Computed values

With LDA, we obtain for WS2 (space group P63/mmc, No. 194) (+2.4% biaxial strain in the (0001) plane) an energy relative to the unstrained cell of 18.35 meV/atom and a mean in-plane stress, positive in tension of 6.936 GPa.